First-principles data

crystal  space group  case  method  result  lab value
TiNbN$_{2}$  Pmma, #51  -  DFT-r2SCAN  formation enthalpy -1.56 eV per atom  -
zircon-type BiVO$_{4}$  -  -  DFT-PBEsol  calculated E$_{g}$^dir 2.542 eV  -
Mg$_{2}$Pd$_{2}$Al  Immm, #71  +1.5% [001] uniaxial strain  DFT-HSE06  calculated E$_{gap}$ 0.00 eV  -
Pt$_{5}$Ag  P4/mmm, #123  -  MACE-MPA-0 (machine-learned potential)  atomic volume 16.0 A^3/atom  -
CaGa$_{2}$O$_{4}$  Cmcm, #63  -  DFT (LDA)  calculated E$_{g}$^dir 2.575 eV  -
LaYGaAl  Amm2  -  DFT-HSE06  atomic volume 27.1 A^3/atom  -
Ti$_{2}$TaW$_{5}$  C2/m, #12  -  DFT (LDA)  electronic density of states near the Fermi level (within about 0.4 eV) 0.875 states/eV per atom  -
Si$_{5}$C$_{3}$  R3m, #160  +1% [0001] uniaxial strain  HSE12s  calculated E$_{gap}$ 0.00 eV  -
AcAgOSe  P4/nmm, #129  +1.5% biaxial (110) strain at constant perpendicular cell length  r²SCAN+D3(BJ)  strain energy E$_{s}$ 4.603 meV per atom; average of the two in-plane principal stresses (tension taken as positive) 2.254 GPa  -
rock-salt HfN  Fm$\bar{3}$m, #225  strained +1.8% in shear between [110] and [001]  DFT-HSE06  lowest optical-branch frequency at the BZ center (negative for an imaginary mode) 504.7 cm-1  -
ordered Mg$_{0.2}$Cd$_{0.4}$Hg$_{0.4}$Se  Imm2, #44  -  TASK  calculated E$_{gap}$ 1.13 eV  -
ordered CdS$_{0.25}$Se$_{0.5}$Te$_{0.25}$  R3m, #160  biaxial ε$_{∥}$ = +1%, (10$\bar{1}$0) plane  HISS  atomic volume 29.3 A^3/atom  -
LaNiAl$_{4}$Ge$_{2}$  R$\bar{3}$m, #166  biaxial ε$_{∥}$ = -1%, (0001) plane  MACE-MPA-0 (machine-learned potential)  lowest optical-branch frequency at the BZ center (negative for an imaginary mode) 71.56 cm-1  -
ordered Sr$_{0.5}$Ca$_{0.5}$O  I4$_{1}$/amd, #141  -  DFT-PBEsol  mean high-frequency relative permittivity 3.869; zero-frequency electronic refractive index (directional average) 1.967; double refraction (n$_{e}$ − n$_{o}$) 0.001  -
MoN  P6$_{3}$/mmc, #194  -  mBEEF  calculated E$_{gap}$ 0.00 eV  MoN (hexagonal, ordered, P63mc): band gap = 0 eV (a metal, no gap)
LaMgAg$_{2}$In$_{2}$  P$\bar{3}$m1, #164  in the unit cell of SrMgAg$_{2}$In$_{2}$  DFT-PBEsol  c-axis resistivity–mean free path product 16.27 10⁻¹⁶ Ω m²  -
CoCuAl  I4mm  -  DFT-PBEsol  bulk resistivity × MFP, directional mean 11.76 10⁻¹⁶ Ω m²; bulk resistivity × MFP, basal plane 12.20 10⁻¹⁶ Ω m²; c-axis resistivity–mean free path product 10.97 10⁻¹⁶ Ω m²; ν$_{H}$ 0.300; longitudinal wave velocity of the polycrystalline aggregate 6.279 km s⁻¹; transverse acoustic velocity v$_{T}$ in polycrystalline form 3.358 km s⁻¹  -
ordered GaSb$_{0.75}$P$_{0.25}$  P$\bar{4}$3m, #215  -1.5% [111] uniaxial strain  DFT-PBEsol  atomic volume 26.0 A^3/atom  -
ordered Ir$_{2}$PdIn$_{0.5}$Ga$_{2.5}$  I4/mmm, #139  -  DFT-r2SCAN  electronic density of states near the Fermi level (within about 0.4 eV) 0.259 states/eV per atom; ω$_{max}$(Γ) of the simulation cell 223.6 cm-1; mixing energy relative to Ir$_{2}$PdGa$_{3}$ and Ir$_{2}$PdIn$_{3}$ in the P4/mmm structure 30.33 meV per atom  -
Sr$_{2}$PdSe  R$\bar{3}$m, #166  -  DFT (LDA)  calculated E$_{g}$^dir 0.691 eV  -
Pd3Pt5Ag  Imm2  -  DFT-r2SCAN  mass per unit volume 16.92 g/cm3; average nearest-neighbour interatomic distance 2.774 Å; unit-cell edge length a 3.945 Å; length of lattice vector b 8.359 Å; lattice parameter c 8.348 Å; average nearest-neighbor distance around Pt (CN = 12) 2.785 Å  -
KScO$_{2}$  P6$_{3}$/mmc, #194  -  DFT-r2SCAN  lowest optical-branch frequency at the BZ center (negative for an imaginary mode) 76.83 cm-1; mean high-frequency relative permittivity 3.611; zero-frequency electronic refractive index (directional average) 1.900  -
Mg$_{3}$ScS$_{4}$  Cmmm, #65  -  DFT-r2SCAN  ρ(300 K) 35.6 uOhm cm  -
Ca$_{2}$InNi$_{2}$  Immm, #71  -  BEEF-vdW  formation enthalpy -0.28 eV per atom  -